First-principles data

We ran RPBE on diffusion of the pair of substitutional S and a vacancy on Si sites along the (011) twin boundary in MnP-type NiSi (remark: not checked against measurements) and found that its energy of the defect at the boundary minus that of the same defect in bulk NiSi is -0.24 eV.

We ran RPBE on diffusion of the Ni vacancy along the coincidence interface of Pnma NiSi(010) with Ta-terminated WC-type TaN(0001) (surface cell ratio 5:19, misorientation 7.4°, ε1 = 3.5% and ε2 = -3% in TaN) (remark: the same calculation in r2SCAN missed its lab check; an idealized interface) and found that its energy of the defect at the boundary minus that of the same defect in bulk NiSi is -0.95 eV.